Calculated properties

compound & space group & case & method & remark & result \\
\hline
platinum palladium telluride (PtPdTe₄) & P2₁/c, no. 14 & neutral Pd-on-Pt antisite defect (Pd_Pt), 24-atom host supercell & HSE06 & - & computed gap between filled and empty levels 0.037 eV \\
scandium aluminum carbide (ScAl₃C₃) & P6₃/mmc, no. 194 & Si on the Al site (Si_Al) (4-fold site), sublattice concentration 1/18 & PBEsol & - & computed gap between filled and empty levels 0.000 eV \\
BiSb₃SeTe₅ & Cm, no. 8 & neutral Bi-on-Sb antisite defect (Bi_Sb) (site 3 of 3), 30-atom host supercell & HSEsol & - & computed gap between filled and empty levels 0.179 eV \\
Mo₂S₂SeTe & P3m1, no. 156 & neutral missing Se atom (v_Se), 24-atom host supercell & B3LYP & doubtful: the run may have ended in a false, metastable or unconverged electronic or spin state & computed gap between filled and empty levels 0.000 eV; net spin moment of the cell 0.500 μB; largest spin moment on one atom 0.198 μB \\
ordered Ba₀.₇₅Sr₀.₂₅S & Pm3̄m, no. 221 & neutral Sr interstitial (Srᵢ), 32-atom host supercell & HSE06 & doubtful: the step to a band edge, which was taken from another method's bands, may not hold here & computed gap between filled and empty levels 0.000 eV \\
Sb4Te5Se & P1 & neutral H interstitial, 30-atom cell & LDA & - & computed gap between filled and empty levels 0.000 eV \\
SnGeSi & P3m1 & B substituting for Si (site 2 of 4), 1 in 12 & PBEsol & - & computed gap between filled and empty levels 0.000 eV \\
ordered Sn₀.₃₇₅Si₀.₁₂₅Ge₀.₅ & Cm, no. 8 & neutral O in an interstitial position (Oᵢ), biaxially strained by -0.5% in the (112̄0) plane (ordered-cell indices), supercell of 32 atoms & r²SCAN & - & computed gap between filled and empty levels 0.000 eV \\
Ga₂In₂STe₃ & P3m1, no. 156 & Mg on the In site (Mg_In) (next to 1 In and 3 S), 12.5% Mg doping & PBEsol+D3 & - & computed gap between filled and empty levels 0.000 eV \\
Hg₃Cd₃STe₅ & Cm, no. 8 & - & r²SCAN & - & computed gap between filled and empty levels 0.051 eV \\
TiSi₃O₈ & C2/m, no. 12 & neutral missing O atom (v_O) (site 2 of 3), 36-atom host supercell & HSE06 & - & computed gap between filled and empty levels 1.745 eV \\
Sb₆Se₄Te₅ & P1, no. 1 & - & PBE+D3(BJ) & - & computed gap between filled and empty levels 0.104 eV \\